Computed values

When Sn$_{2}$PtS$_{5}$Se in Cm (+1% biaxial strain in the (100) plane) is calculated with SevenNet-0+D3(BJ) (machine-learned potential), the average volume per atom is 21.1 Å³ per atom.
When PtSeTe in P3m1 (at 2 GPa) is calculated with rVV10, the average volume per atom is 23.3 Å³ per atom.
We ran r2SCAN meta-GGA on ZrPdNi$_{2}$Si$_{4}$ in Pm and found that its average volume per atom is 14.3 Å³ per atom.
We ran PET-MAD-S 1.6+D3(BJ) (machine-learned potential) on Sr2SeSO2 in Cc (+3% biaxial strain in the (001) plane) and found that its average volume per atom is 22.0 Å³ per atom.
When Ga$_{5}$N$_{2}$P$_{2}$As in R3m (-2% uniaxial strain along [0001]) is calculated with PET-MAD-S 1.6 (machine-learned potential), the average volume per atom is 16.8 Å³ per atom.
We ran EAM (force field) on Co2AgCu2 in C2/m (-1% uniaxial strain along [001]) and found that its average volume per atom is 12.9 Å³ per atom.
When Ga$_{3}$Ge$_{2}$ in P4/mbm is calculated with DFT (PBE), the average volume per atom is 20.2 Å³ per atom.
We ran DFT-LDA on InAl$_{3}$C$_{3}$ in P-6m2 (+0.5% uniaxial strain along [0001]) and found that its average volume per atom is 13.2 Å³ per atom.